When an N dangling bond (backed by two Si) with O in place of the N near the interface of SiO2 on Si3N4 (within non-crystalline Si3N4, 0.4 Å from interface no. 1) is calculated with HSE (remark: one site in one model), the net spin moment (charge state 0) is 0.00 μB, the length of the O atom's shortest bond, to Si (charge state 0) is 1.630 Å and the intrinsic atomic orbital (IAO) charge of the O atom (charge state 0) is -0.90 e.

We ran HSE on a V_N–H complex near the SiO2/polar Al0.25Ga0.75N interface (in Al0.25Ga0.75N, 1.3 Å from the metal-polar Al0.25Ga0.75N(0001)/SiO2 interface (no. 1)) (remark: one site in one model; the passivant doesn't stay bonded at the defect; its depth differs with its charge) and found that its net spin moment (charge state +1) is 1 μB, its length of the H atom's shortest bond, to O (charge state +1) is 0.989 Å, its intrinsic atomic orbital (IAO) charge of the H atom (charge state +1) is 0.35 e and its largest Hirshfeld spin of one atom, on Ga (charge state +1) is 0.46 μB.

When extra C atom at an interstitial site near the amorphous Al2O3/amorphous InGaZn4O7 interface (0.1 Å into the amorphous Al2O3 from interface 2, bonded to 2 O + 1 Zn at charge +3, bonded to 1 Ga + 1 O + 1 Zn at charge 0) is calculated with HSE (remark: one site in one model; the defect moves or rebonds away from this site), the net spin moment (charge state +3) is 1 μB, the length of the C atom's shortest bond, to O (charge state +3) is 1.226 Å, the intrinsic atomic orbital (IAO) charge of the C atom (charge state +3) is 0.42 e and the largest Hirshfeld spin of one atom, on C (charge state +3) is 0.43 μB.

We ran HSE on a C vacancy with added 2 H near the interface of SiO2 on the polar faces of 4H-SiC (depth 3.8 Å in the 4H-SiC, SiO2 on Si-face (0001), interface 1) (remark: one site in one model) and found that its net spin moment (charge state +1) is 1 μB and its largest Hirshfeld spin of one atom, on Si (charge state +1) is 0.22 μB.

We ran HSE on interstitial O near the interface of HfO2/SiO2 on Si(110) (2.3 Å into the amorphous HfO2 from interface 3, the second interface of SiO2 with HfO2, bonded to 3 Hf + 1 O at charge 0, bonded to 2 Hf at charge -2) (remark: one site in one model) and found that its net spin moment (charge state -2) is 0.00 μB, its length of the O atom's shortest bond, to Hf (charge state -2) is 1.905 Å and its intrinsic atomic orbital (IAO) charge of the O atom (charge state -2) is -0.73 e.

We ran HSE on a vacant In site near the interface of HfO2 with In-terminated InAs(001) (3.5 Å into the InAs from interface 2, the lower cation-terminated (001) face of InAs against HfO2, at a site bonded to 4 As) (remark: one site in one model; the defect moves or rebonds away from this site) and found that its net spin moment (charge state +1) is 0.00 μB and its shortest distance across the vacancy, As-As (charge state +1) is 2.49 Å.

When a Si vacancy with added 3 H near the interface of pseudomorphic Si0.75Ge0.25 on Si(001) (3.4 angstroms inside the silicon from interface 1) is calculated with HSE (remark: one site in one model), the net spin moment (charge state 0) is 1 μB and the largest Hirshfeld spin of one atom, on Si (charge state 0) is 0.49 μB.

When a Ga vacancy near the interface of SiO2 on the polar faces of GaN (0.6 Å into the GaN from interface 1, the Ga face, (0001), of GaN against SiO2, at a site bonded to 3 N + 1 O) is calculated with HSE (remark: one site in one model), the net spin moment (charge state -3) is 0.00 μB and the shortest distance across the vacancy, O-N (charge state -3) is 2.82 Å.